Calculations on YScRh2Te2 (I-42d) with HSE06's gap, shifted by Allen-Heine-Cardona theory (PBEsol) and a learned potential's expansion (of a structure that only it relaxed) yield a computed forbidden energy gap at a temperature of 300 K of 0.92 eV.